Computed values

an adatom of W on free-standing monolayer WSi2N4 was studied in r2SCAN+rVV10 with spin–orbit coupling (remark: such values missed their lab check), where its trap level Et − Ev (+1/0) equals 0.73 eV, its trap depth Ec − Et (+1/0) equals 1.50 eV, its charge-state transition energy E(+1/0) on the absolute vacuum scale equals -4.49 eV, its trap level Et − Ev (0/-1) equals 1.82 eV, its trap depth Ec − Et (0/-1) equals 0.41 eV and its charge-state transition energy E(0/-1) on the absolute vacuum scale equals -3.40 eV.

the gas-phase dissociative electron attachment e⁻ + Sn(CH2tBu)Cl3 → Sn(CH2tBu)Cl2 + Cl⁻ was studied in PBE0-D3(BJ)//ωB97X-D3(BJ) (remark: not checked against measurements), where its thermochemical threshold at 0 K equals 0.17 eV.

Within ωB97M-V/SMD//B3LYP-D4, the fifth transition state in the aqueous cleavage of the Si-N bond of Si(NH2)3-N(SiH3)2 (a cluster model of silicon nitride) by acid hydrolysis with H3O⁺ (3 further explicit waters, etchant at 1 mol/L, associative path; at this point: H transfer) is found to have a Wiberg bond index (WBI) for the Si-N bond to the departing group of 0.42, an IAO partial charge of the central Si of 1.72 e and a leaving-nitrogen IAO charge of -1.09 e.

an isolated system of one neutral molybdenum atom and one neutral tungsten atom (lowest electronic state found, classical scattering by the repulsive part of the potential, by centre-of-mass energy) was studied in scalar-relativistic LDA (remark: not checked against measurements), where its elastic momentum-transfer cross section Qm at 100 eV equals 4.56 Å², its elastic momentum-transfer cross section Qm at 300 eV equals 3.16 Å², its elastic momentum-transfer cross section Qm at 1000 eV equals 1.90 Å² and its elastic momentum-transfer cross section Qm at 3000 eV equals 1.07 Å².

Within HSE06 on r2SCAN geometries, a Zn atom (neighbours O at 2.00, 2.03, 2.05 and 2.23 Å; H at 1.79 Å; nearest metal In at 2.93 Å; 1.79 Å from the defect) at interstitial H (charge -1; as H on metal; nearest metals Zn at 1.8 Å, In at 1.9 Å, Zn at 2.5 Å, In at 3.4 Å and Zn at 3.5 Å) in a-InGaZnO4 model prepared by cooling at 3 K/ps (remark: such values missed their lab check; a learned potential made the glass; usually not the lowest form at this charge; includes a lasting rearrangement of the glass) is found to have a ⁶⁷Zn quadrupolar coupling constant C_Q of 27.2 MHz and an EFG asymmetry parameter η of 0.32.

A Si dangling bond (backed by three Si, a centre of the Pb family) near the interface of Si(001)/Si4O5N2 interface (0.9 Å into the Si from interface 1, total charge 0, reaction: Si• + HF → Si-F + H) was studied in hybrid DFT (HSE06) (remark: one path at one site in one model; the released atom ends up bonded, not free; an end point may not be fully relaxed; the path dips below its start; not checked against measurements), where its energy of reaction (final minus initial state) equals -0.58 eV.

Within rev-vdW-DF2, the reaction CHOH* → HCO* + H* on Ni/Si-terminated NiSi(010) (axes b < a < c) is found to have a breaking O-H bond distance at the TS of 1.39 Å, an imaginary frequency of the transition state (magnitude, rigid slab) of 1100 1/cm, a net adsorbate charge at the transition state from Bader analysis of -1.45 e and a ΔE_ZPE‡ for the forward reaction of -0.22 eV.

Within PBEsol (partly with r2SCAN force constants) + T-matrix and Boltzmann transport, a N-on-P substitution in zincblende indium phosphide (neutral, 1e20 defects/cm³) (remark: the same calculation in r2SCAN missed its lab check) is found to have a κph at T = 200 K of 50.8 W m⁻¹ K⁻¹, a κph at T = 400 K of 24.6 W m⁻¹ K⁻¹ and a κph at T = 600 K of 15.1 W m⁻¹ K⁻¹.

Within rev-vdW-DF2, CH3N* → CH2N* + H* on Al/Ni-terminated NiAl(110) (remark: not checked against measurements) is found to have a reaction energy relative to isolated adsorbed species, without coadsorbate interactions of 0.36 eV.

Within ωB97M-V//ωB97X-D3(BJ), gaseous Si2 (name: disilicon) is found to have an AIE of 7.82 eV and an AEA of 1.88 eV.

Within DFT (r2SCAN), V_O+NH near the interface of amorphous Al2O3 on amorphous InGaZnO4 (0.7 Å into the amorphous InGaZnO4 from interface 2) (remark: one site in one model; a lower structure may be missing; the passivant doesn't stay bonded at the defect; includes a wider rearrangement of the stack; not checked against measurements) is found to have an Eb (positive if bound) relative to an isolated NH radical at fixed charge +2 of 2.62 eV and a BE w.r.t. free NH radical (EF at amorphous InGaZnO4 VB maximum, positive = bound) of 2.62 eV.

the vapor-phase conversion of RhH(CO)3 into RhH3(CO)3 via H2 oxidative addition was studied in PW6B95-D3(BJ)//ωB97X-D3(BJ) (remark: the same calculation in ωB97M-V missed its lab check on activation energies; a lower saddle may exist), where its enthalpy of the singlet transition state for step 1 of 2 relative to the separated reactants at 298 K equals 0.7 kJ mol⁻¹.

A Ga-on-Ti substitution in tetragonal barium titanate (in the growth that favours it most, with chemical potentials relative to the elements of -3.98 eV for Ga and -8.88 eV for Ti) was studied in r2SCAN with HSE06 band edges (remark: the perfect host is probably unstable at 0 K; not checked against measurements), where its formation energy in the +1 charge state with the Fermi level at the valence band maximum equals 1.42 eV, its formation energy in the -1 charge state with the Fermi level at the valence band maximum equals 1.88 eV and its ΔHf (EF = E_VBM + Eg/2) equals 0.23 eV.

an isolated system of one neutral bromine atom and one neutral zirconium atom (lowest electronic state found) was studied in scalar-relativistic r2SCAN, where its E(next) − E(lowest) for the electron configurations found at R = 0.3 Å equals 0.56 eV, its E(next) − E(lowest) for the electron configurations found at R = 0.45 Å equals 0.04 eV, its E(next) − E(lowest) for the electron configurations found at R = 0.5 Å equals 0.26 eV, its E(next) − E(lowest) for the electron configurations found at R = 1 Å equals 0.97 eV, its E(next) − E(lowest) for the electron configurations found at R = 1.1 Å equals 0.11 eV and its E(next) − E(lowest) for the electron configurations found at R = 1.2 Å equals 0.02 eV.

Within ωB97M-V/SMD//B3LYP-D4 with no outer waters, C2H5O2⁻(aq) (singlet, protonated at alcohol O; ligand, in any protonation state: ethylene glycol) is found to have a highest occupied orbital eigenvalue εH of -8.257 eV, a LUMO energy level (E_LUMO, potentially a diffuse state) of 1.366 eV, a continuum-model energy of solvation of -303.5 kJ mol⁻¹ and a dipole moment in the center-of-mass frame of 5.47 D.

Within r2SCAN (VASP), As on Si's site at the single Shockley stacking fault (3,1) on (0001) in SiC (space group P63mc) (4H polytype, Zhdanov numbers counted towards the Si face, charge +1) is found to have an arsenic Bader net charge at the nearest site to the fault plane of 1.3 e, a minimum As–C separation for the site nearest the fault plane of 1.927 Å, an off-site shift Δr(As) at the site closest to the fault of 0.00 Å, a Bader charge of As far from the fault of 1.3 e, a smallest arsenic–carbon separation well away from the fault of 1.928 Å and an off-site shift Δr(As) at a site remote from the fault of 0.00 Å.

Fe on Ga's site next to a vacancy of N in wurtzite GaN (space group P63mc) (charge +2, spin 2, about Cs symmetry, nucleus: N with 3 Ga at 1.92 to 1.96 Å and 1 Fe at 1.93 Å, 1.93 Å from the atom with the most spin) was studied in hybrid DFT (HSE06), where its ¹⁴N Fermi contact hyperfine constant equals 3.40 MHz, its dipolar hyperfine coupling T of ¹⁴N (A∥ = A_iso + 2T) equals 0.70 MHz, its quadrupolar coupling constant CQ for nitrogen-14 equals -0.88 MHz, its EFG asymmetry parameter η equals 0.33, its Voronoi spin population of the atom equals 0.120 electrons and its s-projected spin magnetization within the atom's PAW sphere equals 0.005 electrons.

Within r2SCAN+rVV10, Al_5 on hydroxylated α-Al2O3(0001) (15.3 bridging OH nm⁻²) (lowest form found, unreacted with the surface) (remark: this method missed its lab check; may include a change of the surface itself; rests on an intact structure that is metastable against reacting with the surface) is found to have an energy to remove one atom from the cluster as an isolated adatom of 1.98 eV.

The reaction N-H* + Hf(NMe2)4 → N-Hf(NMe2)3* + HNMe2 (Hf(NMe2)4 = tetrakis(dimethylamido)hafnium) at a full inhibitor layer of butylamine (bound by BuNH2 → C4H11N*; 1.7 per nm²) on a-Si3N4 with 4.3 NH2/nm² and 4.3 NH/nm² (1.16 nm² cell) was studied in r2SCAN+rVV10 (remark: one patch of a glass that a learned potential made; the reference layer relaxed to a lower form; the slab has a lower form), where its Bader charge of the reacting H atom at the transition state equals 0.48 e and its Bader charge of the reacting Hf atom at the transition state equals 2.48 e.

Within PBEsol + Kubo-Greenwood, randomly placed Mo atoms on Hf sites in hafnium nitride (space group Fm-3m) (2.9 per 100 lattice sites, or 6% of the Hf sites, atoms at rest, averaged over directions) (remark: not checked against measurements) is found to have a residual electrical resistivity of 26.1 μΩ cm and a residual resistivity per unit defect concentration of 9.0 μΩ cm per % of sites.

Within spin-polarized r2SCAN+rVV10 on geometries relaxed without spin, an orthorhombic (Pca2_1) Hf0.5Zr0.5O2(001) ferroelectric capacitor with W(110) electrodes at zero bias (8 cation planes thick, ordered alloy, bcc W strained to fit the film, abrupt single-domain model, polarization counted from cubic fluorite, with W in place of all the outermost cations and 1 O added for each outermost cation at its top interface, at the top electrode) (remark: the same calculation in r2SCAN+rVV10 missed its lab check; includes any change in the interface's bonding) is found to have a Φn(P away from electrode) − Φn(P toward electrode) of 0.93 eV.

Within DFT-LDA, layered hexagonal AlN co-doped with 8.33 cat% Zn and 8.33 cat% Ti, held flat (stress-free, one quasi-random Al40Zn4Ti4N48 cell) (remark: not checked against measurements) is found to have an a-axis lattice constant of 3.296 Å and a unit-cell edge c of 4.164 Å.

Within r2SCAN+rVV10, the fcc Cu(111) / one sheet of graphene / fcc Cu(111) junction (listed from the bottom up, strained by up to 1.3%, close-packed rows parallel, the two leads aligned, taking the sheet's zigzag rows) (remark: an idealized interface) is found to have an areal Bader charge density of the bottom Cu of 0.2 e/nm², a net Bader charge per area of the graphene of -0.4 e/nm² and a top Cu net Bader charge per unit interface area of 0.2 e/nm².

NbN (space group Fm-3m) (in tension along [100], other stresses relaxed) was studied in DFT (r2SCAN) (remark: in r2SCAN the structure is unstable, or nearly so, even before it's strained), where its stored elastic energy at 15% elongation equals 225.0 meV per atom.